DFT results

wurtzite GaN [P63mc], B on Ga's site next to interstitial Be, charge +1, spin 1/2, about Cs symmetry, nucleus: Ga with 4 N at 1.93 to 2.04 Å, 3.25 Å from the atom with the most spin, mean of 2 alike | DD-PBE0 on HSE06 geometries (remark: this charge is never the stable one; the isotropic part lacks core polarization) | isotropic ⁶⁹Ga hyperfine coupling a: 38.3 MHz | axial ⁶⁹Ga hyperfine coupling b (A∥ = a + 2b): 1.90 MHz